Simulation summary

At the r2SCAN level, the (21-37) surface of PtCu6 (R-3m) shows a work function of 4.8 eV.

At the r2SCAN level, the (411) surface plane of Zr4TaAl3 (I4/mcm) shows a work function of 3.9 eV.

According to r2SCAN, the (100) surface of ScPtSi2 (Pnma) has a work function of 4.5 eV.

At the r2SCAN level, the (21-30) surface plane of Zr2AlN MAX phase shows a work function of 3.1 eV.